ωB97X-D3(BJ) predicts that the exchange reaction RhCl₃(g) + Al(N(CH₃)₂)3(g) → Rh(N(CH₃)₂)Cl₂(g) + Al(N(CH₃)₂)2Cl(g) has an Al-Cl distance (new bond, second product) of 2.10 Å, a Mayer bond order (MBO) of the newly formed Al–Cl bond in the second product of 1.13 and a Hirshfeld atomic charge of Al in the second reaction product of 0.57 e.
ωB97X-D3(BJ) predicts that the initial complex of MoO(CH₃)₃Cl with Al(CH₃)₃ on the gas-phase ligand-exchange pathway to MoO(CH₃)₄ + Al(CH₃)₂Cl (2S+1 = 1) has an Al–Cl distance (bond formed in the reaction) of 5.48 Å and an Al-Cl Mayer bond order (bond formed by the reaction) of 0.00.
ωB97X-D3(BJ) gives the post-reaction complex of the ligand exchange SnH₂Cl₂ + AlH₃ → SnH₃Cl + AlH₂Cl in the gas phase (2S+1 = 1) an Al–Cl distance (bond formed in the reaction) of 2.16 Å and an Al-Cl Mayer bond order (bond formed by the reaction) of 0.96.
ωB97X-D3(BJ) gives Al(CH₃)₂Cl + GeH₂ → Al(GeH₂Cl)(CH₃)₂ (insertion, gas phase) (remark: the bond is only partly broken in the product) a separation in the product of the aluminum and chlorine atoms whose bond was cleaved of 2.36 Å, a Mayer bond order between the formerly bonded Al and Cl atoms in the product of 0.59, a product Al-Ge bond length (bond formed by the reaction) of 2.46 Å, a Mayer bond order of the product's new aluminum–germanium bond of 0.69, a product Ge-Cl bond length (bond formed by the reaction) of 2.38 Å and a Mayer bond order of the product's new germanium–chlorine bond of 0.59.
ωB97X-D3(BJ) predicts that an intermediate in the gas-phase ligand metathesis In(CH₃)Cl₂ + Al(CH₃)₃ → In(CH₃)₂Cl + Al(CH₃)₂Cl (2S+1 = 1, both reactant-side and product-side bonds present) has an Al–Cl distance (bond formed in the reaction) of 2.29 Å and an Al-Cl Mayer bond order (bond formed by the reaction) of 0.69.
ωB97X-D3(BJ) gives the transition state of the gas-phase ligand exchange SiCl3CH3 + Al(CH3)3 → SiCl2(CH3)2 + Al(CH3)2Cl (singlet path) an incipient Al–Cl bond distance of 2.28 Å and a MBO of the forming Al–Cl bond of 0.60.
ωB97X-D3(BJ) gives the gas-phase conversion of AlCl₂F to AlCl₃ via protonolysis by HCl with release of HF a new Al–Cl bond length in the first product of 2.07 Å, a Mayer bond order (MBO) of the newly formed Al–Cl bond in the first product of 1.27, a net atomic charge of Al in the first product by Hirshfeld partitioning of 0.54 e, a H-F distance (new bond, second product) of 0.93 Å and a Mayer bond order (MBO) of the newly formed H–F bond in the second product of 0.97.
ωB97X-D3(BJ) predicts that the gas-phase ligand exchange Al(CH3CH(CH3)O)(CH3)2 + SiCl(CH3)3 → Al(CH3CH(CH3)O)(CH3)Cl + Si(CH3)4 has a new Al–Cl bond length in the first product of 2.11 Å, a Mayer bond order (MBO) of the newly formed Al–Cl bond in the first product of 1.14, a net atomic charge of Al in the first product by Hirshfeld partitioning of 0.60 e, a Si-C distance (new bond, second product) of 1.88 Å, a Mayer bond order (MBO) of the newly formed Si–C bond in the second product of 1.12 and a Hirshfeld atomic charge of Si in the second reaction product of 0.39 e.
ωB97X-D3(BJ) gives the gas-phase ligand exchange AlHCl₂ + AlH₃ → AlH₂Cl + AlH₂Cl a reacting Al-Cl bond length in reactant 1 of 2.08 Å, a Mayer bond order in reactant 1 of the Al–Cl bond involved in the reaction of 1.23, a q(Al) (Hirshfeld, reactant 1) of 0.54 e, a reacting Al-H bond distance in reactant 2 of 1.59 Å, a Mayer bond order of the reacting Al-H bond in the second reactant of 0.95 and a Hirshfeld partial charge on the Al atom of the second reactant of 0.49 e.